Crystal; Space group; Case; Theory; Result
W2Se3Te; Imm2; -1.5% biaxial strain in the (010) plane, other dimensions held; PBE+D3(BJ); "strain energy E_s 6.698 meV/atom; average in-plane normal stress (+ tensile, − compressive) -3.436 GPa"
CdZnSe2; P3m1; -; r2SCAN; mean atomic volume 26 Å³/atom
NiPtSi; F-43m, cubic; -; MACE-MPA-0 (machine-learned potential); lowest optical phonon frequency at Γ (imaginary shown as negative) 134.3 1/cm
ordered Cd0.25Mg0.25Zn0.5Se; P-42m, tetragonal; +2.4% (110) biaxial strain; PET-OMat-S (machine-learned potential); "strain energy E_s 8.561 meV/atom; average in-plane normal stress (+ tensile, − compressive) 2.152 GPa"